First-principles data

According to r2SCAN meta-GGA, Na2PdCuH6 (space group Fm-3m) has a magnetic moment of 0.00 μB per atom.
According to HSE06 hybrid DFT, Ga(NH<sub>3</sub>)<sub>2</sub>F<sub>3</sub> (space group C2/m, #12) has a calculated min. direct gap of 7.44 eV.
At the r²SCAN, of the electrons alone, at long wavelengths level, Bi(TeO3)F (space group P21/c) shows an optical birefringence of 0.115 and a refractive index n of 2.154.
According to r²SCAN+rVV10, Ba2TiS4 (space group Pnma) has a magnetic moment of 0.00 μB per atom.
According to r2SCAN meta-GGA, Sr2HfZrO6 (space group P21/c) (remark: without LO-TO splitting) has a highest-frequency Γ mode without LO–TO splitting of 801 cm^-1.
At the r2SCAN meta-GGA level, SrTa<sub>2</sub>N<sub>4</sub> (space group P2/m, #10) shows a calculated min. direct gap of 0.84 eV.
At the r²SCAN+rVV10 level, MgCd (space group Pm-3m) shows an enthalpy of formation of -0.08 eV/atom. As measured, MgCd (B19, Pmma) has a formation enthalpy of -16.3 kJ/mol.
According to linear response in PBEsol, LuGe<sub>3</sub> (space group Cmcm, #63) has an electron-phonon coupling parameter λ<sub>el</sub>-ph of 0.51.
According to r2SCAN meta-GGA, La<sub>3</sub>YC<sub>6</sub> (space group R3c, #161) has a density of 5.84 g/cm3, an energy above the convex hull of competing phases of 38 meV per atom and a DOS at the Fermi level of 0.22 per eV per atom.
At the optB86b-vdW level, SnClF (tin(II) chloride fluoride) (space group Pnma, #62) shows a magnetic moment of 0.00 μB per atom.
According to r2SCAN meta-GGA, AgInTe<sub>2</sub> (silver indium telluride) (space group R-3m, #166) has a density of 7.29 g/cm3, an energy above the convex hull of competing phases of 115 meV per atom, a cohesive energy per atom of 2.71 eV/atom and a DOS at the Fermi level of 0.54 per eV per atom. When AgInTe2 (I-42d) is measured, the cohesive energy is 2.68 eV per atom (mass spectrometry). When AgInTe2 (chalcopyrite, I-42d) is measured, the density is 6.08 g/cm³.
According to r2SCAN meta-GGA, Ca<sub>4</sub>Au<sub>5</sub>Ge<sub>3</sub> (space group Cm, #8) has a magnetic moment of 0.00 μB per atom.
According to r²SCAN+rVV10, CsIn2Bi2 (space group I4/mmm) has a density of 6.82 g/cm3, an energy above the convex hull of competing phases of -51 meV per atom, a cohesive energy per atom of 2.57 eV/atom and a DOS at the Fermi level of 0.17 per eV per atom.
According to HSE06 hybrid DFT, NaZn<sub>2</sub>ReN<sub>4</sub> (space group P-1, #2) has a calculated min. direct gap of 3.13 eV.
At the r²SCAN's bands fitted to HSE06's (with spin-orbit coupling) level, LiSrP (space group P6<sub>3</sub>/mmc, #194) (temperature: 600, bands: hse06, carriers: electrons, doping: 19) shows a SOC-included HSE06 gap of the input bands of 2.05 eV.
At the r²SCAN+rVV10 level, Ca2CeO2F4 (space group P-3m1) shows a volume of 13.2 Å3/atom.